Ag2Sr2AsPO8 in Amm2 was studied in HSE06 hybrid DFT (remark: doubtful: it includes the strain energy of another functional's geometry), where its mixing energy relative to SrAgAsO4 and SrAgPO4 in the Cmcm structure equals 3.764 meV atom⁻¹.